First-principles data

[PBEsol+DMFT] TiFe4Al8 in I4/mmm, at 5 GPa: maximum PM-phase persistent d-shell moment = 0.851 μ_B, largest unscreened (instantaneous) d-shell local moment = 1.833 μ_B, quasiparticle mass renormalisation = 2.319